Task: estimate the r2SCAN+rVV10 result for RuNb₂O₇ (P2₁2₁2).
Answer: energy of formation -2.39 eV per atom

Task: estimate the DFT-PBEsol result for Ir2TaGa (I4/mmm).
Answer: volume 14.8 Å³ per atom

Q: What does DFT-PBEsol give for Sc₂TiMnRh₂ (P-3m1)?
A: The bulk modulus is 157 GPa.

Task: estimate the r2SCAN+U result for MnO (manganese(II) oxide) (P6₃/mmc).
Answer: shear modulus 32 GPa and Young's modulus 89 GPa
As measured, MnO (cubic, Fm-3m) has a Young's modulus of 173 GPa (polycrystal, 293 K, isotropic average from single-crystal data). As measured, MnO (rock salt, Fm-3m) has a shear modulus of 68.49 GPa (296 K, Hill average of single-crystal constants, pulse ultrasonics).

Q: What does r2SCAN+U give for Fe₃AsO₆ (R3)?
A: The energy of formation is -1.45 eV per atom.

Task: estimate the DFT-r2SCAN result for tetragonal FeV₂O₄.
Answer: largest atomic moment 3.46 μB, magnetisation 0.00 T, size of the spin polarisation at Fermi level 100 % and lead of parallel spins over the best other order -148 meV per magnetic atom
As measured, FeV2O4 (spinel, Fd-3m) has a saturation moment per atom of 0.151 μB.

Task: estimate the r2SCAN+U result for Rb7Cu6O13 (Cmcm) (remark: the magnetic order is undecided).
Answer: largest atomic moment 0.94 μB, magnetisation 0.02 T and lead of parallel spins over the best other order 0.0 meV per magnetic atom

Q: What does r2SCAN+U+rVV10 give for FeWCl6 (Cm)?
A: The density is 3.82 g/cm³ and the energy above competing phases is 66 meV/atom.

Q: What does DFT-r2SCAN give for Ag₂HfGeO₅ (Pna2₁)?
A: The calculated band gap is 1.61 eV.

Q: What does DFT-r2SCAN give for Mg₃B₂N₄ (P-6)?
A: The calculated band gap is 0.55 eV.

Task: estimate the DFT-r2SCAN result for Sr₃SnOSe₄ (Cmcm).
Answer: net moment 0.00 μB per atom

Q: What does DFT-HSE06 give for Cs₂MnS₂ (Ibam)?
A: The calculated least direct gap is 3.59 eV, the density is 3.82 g/cm³ and the energy above competing phases is -44 meV/atom.

Task: estimate the DFT-r2SCAN result for Cs₅NiBi₃ (Cmcm) (spin polarisation off).
Answer: calculated band gap 0.00 eV

Q: What does DFT-r2SCAN give for Ba₂TiSiP₄ (Cmc2₁)?
A: The energy of formation is -1.00 eV per atom.

Task: estimate the r2SCAN+DMFT at 600 K with a fixed double counting, paramagnetic result for Mn₂₂GaB₆ (Fm-3m) (double counting: fixed, bands: r2scan, kelvin: 600).
Answer: paramagnet's gap by DMFT 0.0 eV and instantaneous local moment by DMFT 2.52 μB

Q: What does DFT-r2SCAN give for Zn17Sc22O24 (P-3) (no spin)?
A: The density is 4.81 g/cm³, the cohesive energy is 5.39 eV/atom and the states at Fermi level is 0.235 per eV per atom.

Task: estimate the DFT-r2SCAN result for Mn₂NiSi₃ (P2₁2₁2₁).
Answer: energy of formation -0.36 eV per atom

Task: estimate the an optimally tuned hybrid (PBE-based) result for NaCaAs (F-43m).
Answer: tuned share of exact exchange at short range 38.7 % and spread of the Wannier function that it's tuned on 3.10 Å²

Task: estimate the r2SCAN+rVV10 result for Bi₃InTe₆ (P2₁/c) (spin polarisation off).
Answer: density 7.04 g/cm³ and cohesive energy 2.83 eV/atom

Task: estimate the DFT-r2SCAN result for the (112) surface of Mn4Ir3Al (I-4m2).
Answer: work function 4.35 eV

Q: What does DFT-r2SCAN give for the ScBeCF (10-11) surface (P6₃mc) (remark: may be polar)?
A: The surface energy is 1.71 J/m².

Task: estimate the r2SCAN+rVV10 result for BiPtS3 (P21/m).
Answer: density 7.48 g/cm³, energy above competing phases 62 meV/atom and cohesive energy 3.98 eV/atom

Q: What does r2SCAN+rVV10 give for Y₂NbS₅ (P-1)?
A: The density is 4.25 g/cm³, the energy above competing phases is 73 meV/atom, the cohesive energy is 5.76 eV/atom and the states at Fermi level is 0.19 per eV per atom.

Q: What does DFT-r2SCAN give for Mg₃Ta₂N₄ (Pmn2₁)?
A: The density is 7.85 g/cm³, the energy above competing phases is 42 meV/atom, the cohesive energy is 5.64 eV/atom and the states at Fermi level is 0.14 per eV per atom.